SnGeTe3S in P1 by PBEsol (remark: doubtful: the cell and its end members may not have kept one structure) → energy of mixing ΔE_mix (reference states: SnGeS4 and SnGeTe4, both in space group I-4) 3.955 meV/atom